DFT results

wurtzite gallium mononitride in P6_3mc, lithium interstitial paired with a manganese-on-gallium substitution, charge +1, spin 2, about C1 symmetry, nucleus: Ga with 4 N at 1.93 to 1.99 Å, 3.06 Å from the atom with the most spin
functional: r2SCAN on HSE06 geometries
quadrupole coupling eQVzz/h of ⁶⁹Ga: 13.3 MHz
net spin on the atom (in its Voronoi cell): 0.008 electrons